First-principles data

LaNi2GaAs [P4/nmm] was studied in DFT-r2SCAN, where its Drude plasma frequency equals 4.18 eV, its RMS Fermi velocity equals 4.58 ×10⁵ m/s, its resistivity–mean free path product (ρλ) equals 13.4 ×10⁻¹⁶ Ω m², its plasma frequency along the direction where it is lowest equals 3.39 eV, its plasma frequency along the direction where it is highest equals 4.52 eV and its resistivity–mean free path product along the best axis equals 11.5 ×10⁻¹⁶ Ω m².

Within DFT-r2SCAN, Sc2MgIn [Cmcm] is found to have a scandium electric field gradient (Vzz) of -0.87 ×10²¹ V/m², an asymmetry parameter η of the Sc EFG tensor of 0.51, a Sc NQCC (absolute value) of 4.62 MHz, a highest NQR transition frequency for Sc of 0.964 MHz, a magnesium electric field gradient (Vzz) of 0.39 ×10²¹ V/m² and an asymmetry parameter η of the Mg EFG tensor of 0.37.

Y2Ga9Sn [P4/mmm] was studied in DFT-r2SCAN, where its imaginary part of the dielectric constant due to interband transitions at 0.5 eV equals 155, its imaginary part of the dielectric constant due to interband transitions at 0.75 eV equals 117, its imaginary part of the dielectric constant due to interband transitions at 1 eV equals 75, its imaginary part of the dielectric constant due to interband transitions at 1.25 eV equals 73, its imaginary part of the dielectric constant due to interband transitions at 1.5 eV equals 57 and its imaginary part of the dielectric constant due to interband transitions at 2 eV equals 29.

C5H7Cl2N5 [Pnma] was studied in r2SCAN+rVV10, where its effective mass of holes in the b direction equals 0.81 mₑ, its mh* (∥ c) equals 7.6 mₑ and its mh* (∥ a) equals 37 mₑ.

SrAu2BiSb [P2_1/m] was studied in r2SCAN+rVV10, where its cell volume per atom equals 26 Å³/atom.

Mn2ThO6 [C2/m] was studied in r2SCAN+U, where its me* equals 1.00 mₑ.

Y2Pt6Sn [C2/m] was studied in DFT-r2SCAN, where its minimum platinum–tin bond distance d_min equals 2.58 Å and its minimum yttrium–platinum bond distance d_min equals 2.99 Å.

Within DFT-r2SCAN, TiCoRuSn [F-43m] is found to have a magnitude of the Co spin magnetic moment with spin-orbit coupling of 1.44 Bohr magnetons and a magnitude of the Ru spin magnetic moment with spin-orbit coupling of 0.17 Bohr magnetons.

EuCrGeO5 [Pbam] was studied in DFT-HSE06, where its theoretical bandgap equals 1.8 eV.

La3PS6 [Cmc21] was studied in r2SCAN+rVV10, where its splitting of the top two valence bands equals 0.00 eV.

Within DFT-r2SCAN, ScRhZn11 [C2/m] is found to have a scandium electric field gradient (Vzz) of -1.53 ×10²¹ V/m², an asymmetry parameter η of the Sc EFG tensor of 0.13, a Sc NQCC (absolute value) of 8.14 MHz, a highest NQR transition frequency for Sc of 1.74 MHz, a rhodium electric field gradient (Vzz) of -1.41 ×10²¹ V/m² and an asymmetry parameter η of the Rh EFG tensor of 0.27.

Er2B2O5Cl2 [Pbam] was studied in DFT-r2SCAN, where its average Bader charge of Er equals 2.25 e, its average Bader charge of B equals 2.42 e, its average Bader charge of O equals -1.57 e and its average Bader charge of Cl equals -0.75 e.

Within DFT-r2SCAN, BaGa12Ge4 [Im-3] is found to have an imaginary part of the dielectric constant due to interband transitions at 3 eV of 18 and an imaginary part of the dielectric constant due to interband transitions at 5 eV of 4.8.

Within r2SCAN+U, MnHf4(PO4)6 [R-3] is found to have a volume dependence of the magnetic moment, ∂ln m/∂ln V of 0.00 and a bulk modulus B of 101 GPa.

Within r2SCAN+rVV10, Ca4SbAsBr2 [P2/m] is found to have a cell volume per atom of 30 Å³/atom.

Within DFT-r2SCAN, MnPd8Al2 [C2/m] is found to have a B0 of 165 GPa.

Cs2LiHfSb2 [Ibam] was studied in r2SCAN+rVV10, where its magnitude of the Hf spin magnetic moment with spin-orbit coupling equals 0.52 Bohr magnetons.

Within DFT-r2SCAN, V12Sn3P [Pmmm] is found to have an average Bader charge of V of 0.44 e, an average Bader charge of Sn of -1.24 e and an average Bader charge of P of -1.60 e.

Ni3Au2Sn2 [R-3m] was studied in DFT-r2SCAN, where its Drude plasma frequency equals 5.53 eV, its RMS Fermi velocity equals 6.39 ×10⁵ m/s, its resistivity–mean free path product (ρλ) equals 10.7 ×10⁻¹⁶ Ω m², its plasma frequency along the direction where it is lowest equals 4.55 eV, its plasma frequency along the direction where it is highest equals 5.96 eV and its resistivity–mean free path product along the best axis equals 9.43 ×10⁻¹⁶ Ω m².

MgZr3Ir4 [R-3m] was studied in DFT-r2SCAN, where its net magnetization equals 0.097 T and its spin polarization at EF equals -15 %.

Rb12KO7 [R-3] was studied in r2SCAN+rVV10, where its minimum rubidium–oxygen bond distance d_min equals 2.66 Å and its minimum potassium–oxygen bond distance d_min equals 3.07 Å.

CuScSn2S5 [Cmc21] was studied in DFT-r2SCAN, where its occupation n_3p per S atom equals 4.7 and its mean energy of the filled sulfur 3p states measured from the valence band edge equals -3.38 eV.

Within DFT-r2SCAN, Na2SrOsO6 [P2_1/c] is found to have a mean atoms-in-molecules (AIM) basin volume for Na of 8.5 Å^3, a mean atoms-in-molecules (AIM) basin volume for Sr of 17.0 Å^3, a mean atoms-in-molecules (AIM) basin volume for Os of 8.8 Å^3 and a mean atoms-in-molecules (AIM) basin volume for O of 15.3 Å^3.

Within DFT-r2SCAN, MoRhPt6 [C2/m] is found to have an average Bader charge of Mo of 1.32 e, an average Bader charge of Rh of 0.23 e and an average Bader charge of Pt of -0.26 e.